formula & symmetry & case & method & remark & γ_surf [J/m^2] \\
\hline
UPt3 & P63/mmc & (10-10) surface, 9.8 Å film & r2SCAN meta-GGA & doubtful: the cell isn't fully relaxed & 1.8 \\
Pd3Al & I4/mcm, no. 140 & (101) face, film thickness 8.9 Å & r2SCAN+SOC & doubtful: it includes the strain energy of another functional's geometry & 1.5 \\
Ca3IrAl3Si2 & P-62m & (10-10) surface, 11.8 Å film & HISS+SOC & doubtful: it includes the strain energy of another functional's geometry & 1.1 \\
HgZn4Te5 & R3m, no. 160 & (11-20) face, film thickness 8.7 Å & PET-OMAD-S (machine-learned potential) & - & 0.3 \\